DFT results

Crystal, Symmetry, System, Functional, Remark, M_tot per cell [μ_B], Maximum site-projected spin moment [μ_B]
orthorhombic Be2PN3, "Cmc2_1, #36", "Sn-on-P substitution (SnP), 1/6 substitution", GGA-PBEsol, doubtful, 0.207, 0.025
trigonal WMoSe3Te, "P-3m1, #164", "In-on-W substitution (InW), 16.7% In-doped", rev-vdW-DF2, doubtful, 0.204, 0.046